Calculated properties

DFT-r2SCAN gives B replacing O in MgO in Fm-3m, cubic (charge +3, B relaxed off the site, like an interstitial beside a vacancy) an interatomic distance between B and the 5th through 7th closest of the magnesium atoms adjacent to it or to its unrelaxed position of 3.59 Å and a B–Mg bond-stretching force constant (5th to 7th closest Mg atoms among the neighbours of B and of its original site) of 0.6 eV/Å².